DFT results

Formula	Space group	Case	Method	Remark	Average electron effective mass [m0]
C4H12CuN2O4	P21/c	at 1 GPa	r2SCAN meta-GGA	-	4.57
WS2	P-6m2, hexagonal	-	r2SCAN+D3(BJ)	-	0.57
GeHfO3	Pm-3m	-	r2SCAN meta-GGA	-	0.30
C20H10N2	P-1, triclinic	pressurized to 3 GPa	r2SCAN+D4	-	2.09
Rb3CsP2Br10	Pmm2, orthorhombic	pressurized to 0.5 GPa	optB88-vdW	doubtful	0.63
C16H10ZnN4O2	P-1	+2.4% uniaxial strain along [100], other dimensions held	rVV10	doubtful	4.74
SnBrI	Pnma, orthorhombic	+1.5% (001) biaxial strain, out-of-plane dimension fixed	r2SCAN+rVV10	-	0.45
C5FeO5	C2/c, monoclinic	-2% biaxial strain parallel to (001)	HSE06+D3	-	3.59
MoCs3O3Cl3	R3, rhombohedral	-	r2SCAN meta-GGA	doubtful	6.53
CAuClSe	Cmcm, orthorhombic	-	r2SCAN+rVV10	-	0.82
CsRbAg6Te4	C2/m	+1.6% uniaxial strain along [001], other dimensions held	DFT (PBEsol)	-	0.66
PbMg3SrN4	Cm, monoclinic	-	DFT (PBEsol)	-	0.11
MgBeSe2	I-42d	-	BEEF-vdW	-	0.40
Al4PBiSb2	I-42m, tetragonal	-	TASK	-	0.28
C5H12N2S	P21/c	at 1 GPa	HSE06+D3(BJ)	doubtful	3.11
PtFeHf2Sb2	I-42d, tetragonal	+1.2% biaxial strain parallel to (001)	HSE06 hybrid DFT	-	0.91
Al3In3P4As2	P3m1, trigonal	+3% biaxial strain parallel to (0001)	DFT (PBEsol)	-	0.08
Be4CsAs3	P4/mmm, tetragonal	under uniaxial strain of +3% in the [001] direction	PBEsol+D3	doubtful: the gap is so narrow that the bands may be inverted	0.36
C9H4Cl3IO	P-1, triclinic	pressurized to 1.5 GPa	N12	doubtful	2.46
C9H5N	P-1, triclinic	pressurized to 1.5 GPa	rVV10	doubtful	2.64
C5H8Se3	C2/c	on the lattice of C5H8Te3	r2SCAN+rVV10	-	2.71
MgSnSe2	Pmc21, orthorhombic	at the lattice parameters of PbMgSe2	HSE06 hybrid DFT	-	0.49
CsK2AsO4	I-42m	-	HSE06 hybrid DFT	-	0.43
Bi2SO5	P1, triclinic	-	rMS-RPBEl	-	0.76